First-principles data

According to vdW-DF2, SiH3 adsorbed on bare Mo(110) (coverage 0.89 per nm², intact) (remark: at best metastable, as a reacted form is lower in r2SCAN+rVV10) has a shortest Si-Mo bond length between adsorbate and surface of 2.56 Å.
According to rev-vdW-DF2, SiHI adsorbed on the Si-terminated Mo5Si3(110) surface has a minimum adsorbate–surface Si–Mo distance of 2.51 Å, a length of the Si–H bond in the adsorbed state of 1.50 Å and a length of the Si–I bond in the adsorbed state of 2.52 Å.